DFT results

MoWO6 [P4mm] / r2SCAN (remark: doubtful: the cell and its end members may not have kept one structure) / energy relative to the composition-weighted average of WO3 and MoO3 in their P4/nmm forms: 2.628 meV/atom